When a Co_Fe center in AsFeO4 (space group No. 2) (1 of 10 replaced) is calculated with DFT-HSE06, the substitution energy is 1.35 eV.

When a Cd_Cu center in L12 Cu3Pt (1 of 24 replaced) is calculated with r2SCAN+rVV10, the substitution energy is -0.04 eV.

When Zn substituting for Cu (8-fold site) in YCu3Ga2 (space group Cmmm) (1 in 18) is calculated with vdW-DF-C09 (remark: doubtful: it includes the strain energy of another functional's geometry), the substitution energy is -0.28 eV.

We ran PET-OMat-S (machine-learned potential) on an Al_Fe center in FeIrV6 (space group No. 200) (1 of 4 replaced) and found that its substitution energy is -0.18 eV.

We ran PET-OMat-S (machine-learned potential) on Li substituting for Pd in Ag2PdSn (space group P-6m2) (1 in 9) and found that its substitution energy is -0.75 eV.

We ran DFT-HSE06 on a B_C center in C2SSiTi4 (space group No. 187) (1 of 8 replaced) and found that its substitution energy is 0.86 eV.

We ran r2SCAN+SOC on a Si_Ge center (5-fold site) in CaGe2PdPt (space group No. 67) (1 of 12 replaced) (remark: doubtful: it includes the strain energy of another functional's geometry) and found that its substitution energy is -0.31 eV.

When Fe substituting for Mn in NaMnO4 (space group P21/c) (1 in 4) is calculated with DFT-PBEsol, the substitution energy is 2.79 eV.

When Ge substituting for As (next to 3 Ga and 1 In) in In3Ga4As2Sb5 (space group P1) (1 in 4) is calculated with AM05 (remark: doubtful: it includes the strain energy of another functional's geometry), the substitution energy is 0.77 eV.

When N substituting for O (site 1 of 8) in HfNb2TiO8 (space group Pm) (1 in 16) is calculated with DFT-PBEsol, the substitution energy is 2.25 eV.

We ran SevenNet-0 (machine-learned potential) on Mn substituting for Zr in ScZr2Al (space group P4/mmm) (1 in 16) and found that its substitution energy is 0.70 eV.

We ran rVV10 on a Te_As center (site 1 of 2) in As3Ga5Se3 (space group No. 25) (1 of 12 replaced) (remark: doubtful) and found that its substitution energy is 0.87 eV.

We ran MACE-MPA-0 (machine-learned potential) on an Au_Pd center in Pd3Pt5 (space group No. 166) (1 of 12 replaced) and found that its substitution energy is 0.24 eV.

We ran PET-MAD-S 1.6 (machine-learned potential) on a Re_W center in TiW3 (space group No. 166) (1 of 24 replaced) and found that its substitution energy is -0.41 eV.

We ran DFT-HSE06 on a Na_Al center (11-fold site) in Al3Cu2 (space group No. 164) (1 of 27 replaced) (remark: doubtful) and found that its substitution energy is 0.74 eV.

We ran N12 on a Fe_Cr center in CCrHfN (space group No. 8) (1 of 8 replaced) (remark: doubtful: it includes the strain energy of another functional's geometry) and found that its substitution energy is 0.76 eV.

We ran DFT-PBEsol on a S_O center in Al2CO (space group No. 122) (1 of 8 replaced) and found that its substitution energy is 4.16 eV.

We ran SevenNet-l3i5 (machine-learned potential) on a Co_Cu center (2-fold site) in CuS2Sb (space group No. 2) (1 of 8 replaced) and found that its substitution energy is -0.17 eV.

We ran DFT-r2SCAN on a Mn_Co center in CoCuNiSi (space group No. 216) (1 of 8 replaced) (remark: doubtful) and found that its substitution energy is 0.08 eV.

When Co substituting for Fe in MnFeIrAl (space group R3m) (1 in 8) is calculated with DFT-PBEsol (remark: doubtful), the substitution energy is -0.14 eV.

When a Pt_In center in D019 InTi3 (1 of 6 replaced) is calculated with PET-OMAD-S (machine-learned potential), the substitution energy is -0.83 eV.

When a Bi_Zr center (next to 6 Te) in Se2Te4Zr3 (space group No. 164) (1 of 12 replaced) is calculated with HSE06+D3(BJ), the substitution energy is 3.82 eV.

We ran PET-MAD-S 1.6 (machine-learned potential) on a Zn_In center in Ag2In4Sc (space group No. 123) (1 of 16 replaced) and found that its substitution energy is 0.20 eV.

We ran PET-OMat-S (machine-learned potential) on a Sr_Ba center (5-fold site) in Ba2FO3Y (space group No. 129) (1 of 8 replaced) and found that its substitution energy is -0.04 eV.

When a Pb_In center in AuIn (space group No. 194) (1 of 16 replaced) is calculated with DFT-r2SCAN (remark: doubtful), the substitution energy is 0.37 eV.

When an Al_Ga center in GaLaPd2 (space group No. 166) (1 of 8 replaced) is calculated with DFT-PBEsol, the substitution energy is -0.15 eV.

When Al substituting for B in Sr2Pt6BSb (space group R-3m) (1 in 4) is calculated with SevenNet-l3i5 (machine-learned potential), the substitution energy is -0.95 eV.

When a Mg_Na center in GaNaSi (space group No. 164) (1 of 18 replaced) is calculated with DFT-HSE06 (remark: doubtful: it includes the strain energy of another functional's geometry), the substitution energy is 0.83 eV.

We ran DFT-PBEsol on a S_O center (site 4 of 4) in Al4O7Sn (space group No. 31) (1 of 28 replaced) and found that its substitution energy is 3.96 eV.

We ran DFT-PBEsol on a F_N center (site 2 of 6) in HfN6Ti4Zr (space group No. 156) (1 of 24 replaced) and found that its substitution energy is 0.59 eV.

When P substituting for S (next to 3 Mo) in WMoSTe3 (space group P3m1) (1 in 6) is calculated with DFT-r2SCAN (remark: doubtful: it includes the strain energy of another functional's geometry), the substitution energy is 1.30 eV.

We ran r2SCAN+SOC on an As_Si center (site 1 of 2) in AuCaSi3Sr (space group No. 69) (1 of 12 replaced) and found that its substitution energy is -0.17 eV.